DFT results

Formula  Symmetry  Functional  DOS at the Fermi level [per eV per atom]
intermetallic Ti₃TaSn₂  Cmmm, No. 65  r²SCAN  0.60
intermetallic NbRhAuZn  P4mm, No. 99  r²SCAN  0.41